Computed values

compound	symmetry	case	functional	remark	result
Hf2Ti2CN3	P4/mmm	Si at the C position, sublattice concentration 1/4	DFT-LDA	doubtful: it includes the strain energy of another functional's geometry	substitution energy 3.59 eV
Mg3Sc3Pd2Au	P-62m	(10-10) face, 6.2 Å thick	GGA-PBEsol	-	E_surf 1.31 J m⁻²
BaSr3Mg2S4Br4	Amm2	-	GGA-PBEsol	-	V/N 26.8 Å³ per atom
V2IrCoGe2	Pm	W substituting for V (site 2 of 8), 1 in 16	HSE	-	substitution energy 1.90 eV
Zr3RuRh2	P4/mmm	Pd at the Ru position, sublattice concentration 1/4	HSE	-	substitution energy 0.51 eV
LaGa3Al	I4mm	neutral interstitial Al, cell size N_atoms = 25	r²SCAN	-	electronic density of states near the Fermi level (within about 0.4 eV) 0.409 states/eV per atom
Hf6In2S	Fm-3m	-	HSE	-	calculated band gap Eg 0.21 eV
In4Ga3As3Sb4	P1	Cd at the In position (site 1 of 4), sublattice concentration 1/8	BEEF-vdW	doubtful: it includes the strain energy of another functional's geometry	substitution energy 0.41 eV
Pd15AgSn4	P4/mmm	neutral vacancy on the Pd sublattice (site 4 of 6), vs. pure elements, 40 atoms/cell	r²SCAN	-	energy of formation 1.25 eV
PbTi3O7	P21/m	In at the Pb position, sublattice concentration 1/4	PET-OMat-S (machine-learned potential)	-	substitution energy 0.28 eV
Hf2SeTe3	P-3m1	Br substituting for Se, 1 in 6	rVV10	-	calculated highest occupied to lowest unoccupied eigenvalue gap 0.000 eV
Ag3PSe4	Pmn21	Au at the Ag position (site 1 of 2), doped with 8.33% gold	DD-PBE0	-	calculated largest spacing between adjacent energy levels near the Fermi level 1.137 eV; calculated highest occupied to lowest unoccupied eigenvalue gap 1.137 eV
Cs2RbNbOF5	I4mm	In at the Nb position, sublattice concentration 1/4	HSE	doubtful: a missing or small moment may come from starting with too little spin, or none	electronic density of states near the Fermi level (within about 0.4 eV) 0.210 states/eV per atom
Nb5Se4	I4/m	(110) face, 7.0 Å thick	GGA-PBEsol	-	E_vac − EF 3.63 eV
Cs2Ni3S4	P63/mmc	Li at the Ni position, sublattice concentration 1/12	r²SCAN	doubtful: the moment doesn't fit the electron count, so bands are partly filled on this k-mesh	calculated largest spacing between adjacent energy levels near the Fermi level 0.748 eV; calculated highest occupied to lowest unoccupied eigenvalue gap 0.000 eV
TaNbVO6	Cm	-	rSCAN	doubtful: it includes the strain energy of another functional's geometry	formation energy per atom -2.85 eV atom⁻¹
Be2SnSiAs4	I-4	-	HSE	-	average electron effective mass 0.29 m_e
Mn2Ag2AsS6	C2/m	(110) face, 10.1 Å thick	r²SCAN	not the ground state	electronic density of states near the Fermi level (within about 0.2 eV) 0.299 states/eV per atom; degree of spin polarisation around EF 34.49 %; maximum local spin moment 3.731 Bohr magnetons
CoPtNi2	I4/mmm	(100) face, 9.0 Å thick	optB88-vdW	-	E_vac − EF 4.97 eV
Pd3CuZn2	P4/mmm	-	SCAN	-	electronic density of states near the Fermi level (within about 0.4 eV) 0.272 states/eV per atom
Sc7Co2Se2	Imm2	Bi at the Sc position (next to 3 Se), sublattice concentration 1/21	PET-OMat-S (machine-learned potential)	-	substitution energy 0.70 eV
ordered Ta0.6Nb0.4	I4/mmm	Mo at the Ta position (next to 4 Nb and 4 Ta), sublattice concentration 1/15	rev-vdW-DF2	-	electronic density of states near the Fermi level (within about 0.4 eV) 1.326 states/eV per atom
Sc3As2	Pnma	neutral vacancy on the Sc sublattice (site 1 of 3), cell size N_atoms = 40	r²SCAN	-	electronic density of states near the Fermi level (within about 0.4 eV) 0.753 states/eV per atom
Ca2Ir2InSn3	Cm	neutral Sn antisite on the Ca site (next to 2 In, 3 Ir and 8 Sn), cell size N_atoms = 32	r²SCAN	-	electronic density of states near the Fermi level (within about 0.4 eV) 0.355 states/eV per atom
VPd2NiGe2	P21/m	(001) face, 7.2 Å thick	GGA-PBEsol	-	E_surf 1.97 J m⁻²
ZrHf2SeS5	Cm	-	HSE06+D3(BJ)	doubtful: it includes the strain energy of another functional's geometry	formation energy per atom -1.80 eV atom⁻¹
RbNaPb2As2	P3m1	(11-20) face, 6.4 Å thick	HISS	-	calculated smallest direct gap 0.757 eV
In6Ga2As5Sb3	Cm	neutral Sb-on-As antisite (site 5 of 5), 32-atom cell, from the pure elements	DFT-LDA	doubtful: it includes the strain energy of another functional's geometry	energy of formation 0.22 eV
Mg2Cd3S4Se	Imm2	-	GGA-PBEsol	-	formation energy per atom -0.92 eV atom⁻¹
PtS2Cl2	C2/m	ultrathin sheet, 1L	rVV10	-	CBM depth below vacuum 6.26 eV
CdI2-type SnSe2	-	P at the Se position, sublattice concentration 1/18	rev-vdW-DF2	-	substitution energy 1.56 eV
BaLa2Co	P-3m1	(11-20) face, 10.1 Å thick	r²SCAN	-	⟨dNN⟩ 3.042 Å; geometric slab thickness excluding atomic radii 9.434 Å; smallest interatomic separation 2.550 Å